Calculated properties

We ran DFT-r2SCAN on interfacial O at coincident Ru(0001)/TaN(0001) (WC type, N-terminated) (one solute atom per 1.01 nm², matched at 16:13 surface cells, rotated by 13.9°, TaN strained by 2.2% and 2.2%) (remark: not checked against measurements; an idealized interface, with no sites tried inside the TaN; the fracture surfaces are metastable) and found that its ΔE_FS of an interstitial solute, bulk Ru site to Ru fracture surface (negative if bound) is -4.26 eV.
We ran HSE06 ΔSCF on a Ge atom (bonded to 4 Ge at 2.44 to 2.47 Å; 8.0 Å into the Ge from the interface) in a stack of SiO2 on Ge(001) (remark: atoms' shifts narrowly missed their lab check; one small model of the interface) and found that its ΔBE(Ge 2p) vs. the mean in the Ge interior is 0.00 eV.